{"formula": "intermetallic Ti₄Ta₄W₃", "sg": "C2/m", "xc": "HSE06", "N(E) within ~0.4 eV of E_F [states/eV per atom]": 0.757}
{"formula": "intermetallic Pt₈PdAl₂", "sg": "P1̄", "case": "neutral Al vacancy defect, 33-atom cell", "xc": "SOGGA", "N(E) within ~0.4 eV of E_F [states/eV per atom]": 0.832}
{"formula": "Cr2NiB2", "sg": "Immm", "case": "Co substituting for Ni, 1 in 7", "xc": "r²SCAN+rVV10", "N(E) within ~0.4 eV of E_F [states/eV per atom]": 0.593}
{"formula": "intermetallic Ti₃Sn", "sg": "Cmcm", "xc": "LDA", "N(E) within ~0.4 eV of E_F [states/eV per atom]": 1.201}